First-principles data

r2SCAN+rVV10 run on Mg2GeS4 (I-42m) finished: CBM effective mass = 0.76 m₀
r2SCAN run on CsKLi2ZrTe4 (P2) (remark: doubtful) finished: CBM effective mass = 1.19 m₀
r2SCAN run on SnSi5 (P3m1) (remark: doubtful: the gap is so narrow that the bands may be inverted) finished: CBM effective mass = 0.28 m₀
r2SCAN run on SrMgCdAs2O8 (R3) finished: CBM effective mass = 0.37 m₀
r2SCAN run on RbAlSi (P-6m2) finished: CBM effective mass = 0.30 m₀
PBEsol run on NaIH6 (R-3m) (remark: doubtful) finished: CBM effective mass = 0.30 m₀
rVV10 run on Al2Ti4O11 (P-1) (remark: doubtful) finished: CBM effective mass = 2.85 m₀
HSE06 run on NaAgS (Cmme) finished: CBM effective mass = 0.37 m₀
r2SCAN+D3(BJ) run on RbNaZnS2 (C2/c) finished: CBM effective mass = 0.28 m₀
PBEsol run on Ga2AlP2Sb (Cm) finished: CBM effective mass = 0.23 m₀
LDA run on TiSeHI (R3m) finished: CBM effective mass = 0.79 m₀
PBEsol run on La2Sc3In2N7 (R3m) finished: CBM effective mass = 0.42 m₀
GLLB-SC run on MgHgTe2 (P3m1) finished: CBM effective mass = 0.07 m₀
LDA run on BeNaAgSiSe4 (I-4) finished: CBM effective mass = 0.16 m₀
PBEsol run on LiTiPtAl (F-43m) finished: CBM effective mass = 0.71 m₀
r2SCAN+rVV10 run on Hf4Se7S (Cm) (remark: doubtful) finished: CBM effective mass = 0.56 m₀